Simulation summary

mBEEF run on InSn3Bi (P21/m), (001) surface, 8.7 Å film finished: workfunction = 4.35 eV
hybrid DFT (HSE06) run on Pd3Co (P4/mmm), (1 1 0) surface, 5.7-Å-thick slab finished: workfunction = 4.74 eV
hybrid DFT (HSE06) run on Pt3RhRu4 (P4mm), (1 1 0) surface, 9.5-Å-thick slab finished: workfunction = 5.21 eV
DFT (r2SCAN) run on Bi2Ni3Te2, thin film exposing the (001) face, thickness: approx. 12 Å, indexing: ordered cell, substitution: P for outermost Bi finished: workfunction = 4.80 eV
r2SCAN+SOC run on Al3ZnBa (I-4m2), (1 0 0) surface, 6.7-Å-thick slab finished: workfunction = 3.41 eV
DFT (PBEsol) run on Mn3C2 (R-3c), (0001) surface, 4.4-Å-thick slab finished: workfunction = 5.40 eV
DFT (r2SCAN) run on NiFe, (110) film, about 10 Å thick ({110} on the underlying cubic axes) finished: workfunction = 4.07 eV
hybrid DFT (HSE06) run on NiPdCo3 (R3m), (11-20) surface, 5.1-Å-thick slab (remark: doubtful: the run may have ended in a false, metastable or unconverged electronic or spin state) finished: workfunction = 4.20 eV
DFT (PBEsol) run on LuB2C (Pbam), (0 1 0) surface, 13.5-Å-thick slab finished: workfunction = 3.67 eV
BEEF-vdW run on ordered MoP1.5As0.5 (Cm), (0 1 0) surface, 9.4-Å-thick slab finished: workfunction = 4.58 eV
r2SCAN+SOC run on TaSiP (P4/nmm), (1 0 0) surface, 6.8-Å-thick slab finished: workfunction = 4.66 eV
hybrid DFT (HSE06) run on Ti6CBi2 (I4/mmm), (1 0 1) surface, 9.7-Å-thick slab finished: workfunction = 3.98 eV
HSE06+D3(BJ) run on V2PtSe6 (C2/m), atomically thin sheet, 2-layer slab finished: workfunction = 5.51 eV
DFT (PBEsol) run on Ag3Rh2Mg4 (P-3m1), (10-10) surface, 11.5-Å-thick slab finished: workfunction = 4.08 eV
hybrid DFT (HSE06) run on VW2CN2 (P-6m2), (11-20) surface, 4.3 Å film finished: workfunction = 4.33 eV
r2SCAN+SOC run on K3WS4 (I-43m), (001) surface, 19.0 Å film finished: workfunction = 3.18 eV